| Crystal | Symmetry | Theory | Average volume per atom [Å³ per atom] |
|---|---|---|---|
| Nb2Ga3 | #2 | r²SCAN-L | 16 |
| HgMnH6 | #12 | rev-vdW-DF2 | 10 |